Calculated properties

With RPBE//r2SCAN+rVV10, we obtain for the reaction Si-H* + AlMe3 → Si-AlMe2* + CH4 (ligand exchange on a hydrogen-ended surface) on Si(110) slab whose topmost Si atoms each carry one H (cell area 1.25 nm²) (remark: not checked against measurements) an adsorption energy before reaction (negative if bound) of 0.22 eV, a reaction energy (from the separated reactants to the separated products) of -0.28 eV, a reaction energy (from the separated reactants to the adsorbed products, before desorption) of -0.16 eV and a desorption energy of the gaseous product of -0.12 eV.